Computed values

Q: What does LAK give for CdMnSe2 in Cm?
A: The mean electron effective mass is 0.22 m_e.

Task: estimate the MACE-MPA-0+D3(BJ) (machine-learned potential) result for monoclinic AlGaO3 (-3% strain applied along the [010] axis).
Answer: volume 10 Å³/atom

Q: What does GGA-PBEsol give for PdNiSi2 in Pmm2 (-1.5% uniaxial strain along [001])?
A: The volume is 13 Å³/atom.

Q: What does revPBE+D3 give for Ga2AsP in Cm?
A: The hole mass (harmonic mean over directions) is 0.201 m_e.

Q: What does GGA-PBEsol give for ZrTaNb4N6 (zirconium tantalum niobium nitride) in P3m1?
A: The density of states within about 0.4 eV of the Fermi level is 0.449 states/eV per atom.

Q: What does DFT-LDA give for TlAu3S2 (thallium gold sulfide) in C2/m?
A: The computed band gap is 0.5 eV.

Task: estimate the GGA-PBE result for ZrHf3CN3 in R3m (+1% [0001] uniaxial strain, lateral dimensions fixed).
Answer: density of states within about 0.2 eV of the Fermi level 0.293 states/eV per atom, energy relative to the unstrained cell 1.520 meV/atom and uniaxial stress, positive in tension 4.280 GPa

Task: estimate the GGA-PBE result for Ru2GeSi in P4/mmm (+2% biaxial strain in the (110) plane, other dimensions held).
Answer: density of states within about 0.2 eV of the Fermi level 0.188 states/eV per atom, energy relative to the unstrained cell 15.87 meV/atom and mean in-plane stress, positive in tension 8.792 GPa

Q: What does GGA-PBE give for Li2AlBZrO6 in R3m?
A: The density is 2.697 g/cm³, the mean distance to the nearest neighbour is 1.726 Å, the lattice constant a is 5.521 Å and the mean distance from the Li site to its first shell of neighbours is 2.943 Å.

Q: What does r²SCAN give for MgCdSe2 (magnesium cadmium selenide) in P3m1?
A: The computed smallest direct gap is 1.903 eV.

Task: estimate the GGA-PBEsol result for MgCaAsI in Pmm2.
Answer: longest distance from Ca to its first shell of neighbours 3.135 Å

Q: What does r²SCAN give for CoRb2Si2O6 in C2221?
A: The largest spin moment on one atom is 2.650 μB.